Calculated properties

Compound; System; Functional; Remark; Lower limit of log10 of the uptake rate on oxidised W over that on SiO2 (150 °C); Lower limit of log10 of the uptake rate on oxidised W over that on SiO2 (250 °C); Lower limit of log10 of the uptake rate on oxidised W over that on SiO2 (350 °C); Upper limit of log10 of the uptake rate on oxidised W over that on SiO2 (150 °C); Upper limit of log10 of the uptake rate on oxidised W over that on SiO2 (250 °C); Upper limit of log10 of the uptake rate on oxidised W over that on SiO2 (350 °C)
amorphous WO3 surface (4.1 OH nm⁻²) representing the native oxide on W compared with the amorphous SiO2 surface (4.1 OH nm⁻²); initial uptake of bis(ethylbenzene)molybdenum with no inhibitor, gas-phase precursor at a pressure of 10 Pa; transition-state theory on rev-vdW-DF2//r2SCAN+rVV10 (no better than guessing on published processes); "this method missed its lab check on sticking probabilities; first steps on ideal surfaces, not a film's selectivity; one patch of a glass that a learned potential made; the limits are for a further step that takes 1 s or no time; the slab has a lower form; this approach missed its lab check on selectivity; uptake on SiO2 is rough; uptake on oxidised W is rough"; 2.3; 1.6; 1.1; 8.9; 6.1; 7.1